Calculated properties

PBE+D3(BJ) predicts that a 2D sheet of TiSnSSe3 (space group No. 8) (2 layers) has an electronic density of states near the Fermi level (within about 0.2 eV) of 0.217 states/eV per atom.
PBEsol predicts that the (100) surface of PtPdGeSi (space group Pmn21) (7.1 Å film) has an electronic density of states near the Fermi level (within about 0.2 eV) of 0.392 states/eV per atom.
PBEsol gives the point defect P_S (next to 5 La) in α-lanthanum disulphide (1 in 16) a substitutional energy of 2.89 eV.
PBE gives the (100) face of CoNiSi4 (space group No. 59) (5.7 Å film) a surface energy γ of 1.57 J/m^2.